Simulation summary

| Formula | Case | Method | Remark | Result |
|---|---|---|---|---|
| gas-phase dissociative ionization e⁻ + SiMe3(dmp) → SiMe3 + dmp⁺ (rearranged) + 2 e⁻ | dmp: 3-dimethylaminopropyl | B2GP-PLYP-D3(BJ)//ωB97X-D3(BJ) | not checked against measurements | thermochemical onset at 0 K 8.66 eV |
| freestanding HfO₂ thin film with (111) orientation and 5 cation layers derived from the R3 bulk structure | indexed on a 5.1 × 5.1 × 5.1 Å cell, with 4 H2O taken up on each face per 44 Å² cell, faces named by its polarization as cut | r²SCAN+rVV10 | not checked against measurements; the film left that phase as it relaxed, and what it became depends on the search | average QTAIM charge of H₂O with 1 cation neighbor at the surface with negative polarization charge 0.01 e |